{"formula": "Na4P2S7", "sg": "Fmm2", "xc": "G0W0@r2SCAN", "calculated smallest vertical QP gap minus fundamental QP gap (G₀W₀ without e–h interaction) [eV]": 0.00}